orthorhombic SmCrS3 in #62 / r²SCAN shifted to the HSE06 gap / refractive index at long wavelengths: 3.08 / electronic permittivity: 9.50 / refractive index at 589 nm: 3.76 / birefringence at long wavelengths: 0.205 / birefringence at 589 nm: 0.489 / onset of direct absorption at 1 per μm: 1.70 eV
trigonal CsLiReCl6 in #149 / r²SCAN+rVV10 shifted to the HSE06 gap / refractive index at long wavelengths: 1.75 / electronic permittivity: 3.08 / refractive index at 589 nm: 1.80 / birefringence at long wavelengths: 0.004 / birefringence at 589 nm: 0.012 / Abbe number: 22